DFT results

PBEsol run on Ni2AlP (nickel aluminum phosphide) (P21/c, monoclinic) finished: net magnetic moment = 0.00 μB/atom